DFT results

formula; system; method; remark; excess energy over a mechanical mixture of 0.375 perovskite SrTiO3 and 0.625 perovskite SrSnO3 [meV per formula unit]
perovskite (SrTiO3)_8 containing 5 substitutional Sn at Ti positions; one quasi-random structure, cell and atomic positions fully optimized; PBEsol; not checked against measurements; 35.7